Computed values

At the optB88-vdW//rev-vdW-DF2 level, the (211) surface plane of RuSi (ruthenium monosilicide) in Pm-3m, no. 221 (remark: not checked against measurements) shows a work function of 4.84 eV.
At the PBEsol at r²SCAN's lattice level, the nitrogen interstitial (N_i) in β-silicon carbide (3C polytype, charge +2, C2v symmetry) shows a bond length N-C (at the defect) of 1.281 Å.
According to LC-ωPBE-D3(BJ)/SMD//B3LYP-D4, the aqueous cleavage of the Si-N bond of Si(NH2)2(OH)-NHSiH3 (a cluster model of silicon nitride) by H2O2 (keeping its O-O bond) (3 further explicit waters, etchant at 1 mol/L, associative path) (remark: this method missed its lab check) has a Gibbs energy of the reactant complex relative to the separated reactants (25 °C) of 11.7 kJ/mol, a Gibbs energy of the first transition state relative to the separated reactants (Si-O forms, 25 °C) of 63.1 kJ/mol, a Gibbs energy of the first intermediate relative to the separated reactants (adduct, 25 °C) of -2.8 kJ/mol, a Gibbs energy of the second intermediate relative to the separated reactants (adduct, 25 °C) of 22.0 kJ/mol, a Gibbs energy of the third transition state relative to the separated reactants (H transfer, 25 °C) of 36.9 kJ/mol and a Gibbs energy of the third intermediate relative to the separated reactants (adduct, 25 °C) of 23.0 kJ/mol.
At the DFT-r2SCAN level, an O atom (bonded to 3 Ga; 3.20 Å from the defect) at an O vacancy (charge +2; the missing O was bonded to 2 In, 1 Ga and 1 Zn; nearest metals In at 2.4 Å, In at 2.5 Å, Zn at 2.5 Å, Ga at 2.9 Å and Ga at 3.4 Å) in amorphous InGaZnO4 (cooled at 3 K/ps) (remark: not checked against measurements; a learned potential made the glass; without the cell's charged background, about 0.2 eV higher per unit of positive charge; with the core hole its sign may differ) shows an initial-state O 1s binding-energy shift (relative to its element's mean in the defect-free film) of 0.61 eV and an initial-state O 1s binding-energy shift (relative to the same atom without the defect) of -0.21 eV.
According to harmonic transition-state theory on optB88-vdW//rev-vdW-DF2, the reaction Al(CH3CH(CH2)CH3)Br2* → Al(CH3CH(CH2)CH3)Br* + Br* on Al-terminated γ-TiAl(110) (remark: the same calculation in rev-vdW-DF2 missed its lab check on barriers) has a log10 of the forward rate constant in s⁻¹ (200 °C) of 11.5, a log10 of the forward rate constant in s⁻¹ (300 °C) of 11.7, a log10 of the forward rate constant in s⁻¹ (400 °C) of 11.8, a log10 of the backward rate constant in s⁻¹ (300 °C, per site at unit coverages) of 12.4 and a log10 of the reaction probability per collision from the gas (300 °C) of 0.0.
According to PBE0-D3(BJ), gaseous [La(vinyl)3]2 has a shortest La-C distance (centre to ligand) of 2.453 Å, a longest La-C distance (centre to ligand) of 2.754 Å, an intrinsic atomic orbital charge on the central La of 1.02 e, a Bader charge on the central La of 1.90 e and a distance between the two central atoms of 3.033 Å.
At the HSE06 on r²SCAN geometries level, an O atom (bonded to 3 Ga at 1.83 to 2.05 Å) in amorphous multicomponent oxide with In, Ga and Zn cations in a mole ratio of 1:3:6 (defect-free, quenched sample 3) (remark: such values missed their lab check; a learned potential made the glass) shows a quadrupole coupling C_Q of ¹⁷O of 5.57 MHz.
According to harmonic transition-state theory on rev-vdW-DF2, the reaction Al(N(CH3)2)(iPr-amd)* → Al(iPr-amd)* + N(CH3)2* on Al/Ni-terminated NiAl(110) (iPr-amd: N,N'-diisopropylacetamidinate) (remark: this method missed its lab check on barriers; the saddle has no imaginary mode on a rigid slab; the saddle is mainly another motion than the bond's breaking) has a log10 of the forward rate constant in s⁻¹ (200 °C) of 2.8, a log10 of the forward rate constant in s⁻¹ (300 °C) of 4.6, a log10 of the forward rate constant in s⁻¹ (400 °C) of 5.9 and a log10 of the backward rate constant in s⁻¹ (300 °C, per site at unit coverages) of 9.1.